[DFT (LDA)] tetragonal Cl1 Li1 O4 (space group P4_2/nmc): CBM effective mass = 0.69 m_0
[hybrid DFT (HSE06)] hexagonal Mo1 Pt2 (space group P6/mmm) (remark: doubtful: it includes the strain energy of another functional's geometry): ΔEf = -0.21 eV per atom